## aqueous cleavage of the Sn-O bond of Sn(CH3)(OH)2-OSn(OH)2CH3 (a cluster model of a tin-oxo resist) by two HF, route starting with metal binding of the new group, in 1 M pre-associated etchant with 3 extra explicit solvent waters
ωB97M-V/SMD//B3LYP-D4 results
remark: this method missed its lab check; no saddle was found, so a constrained structure stands in for it; includes the metal's uptake of water; the metal may hold too few waters; forms with a further bridge, which can be much lower, were left out
electronic energy of the third transition state relative to the separated reactants (Sn-F forms): -99.7 kJ/mol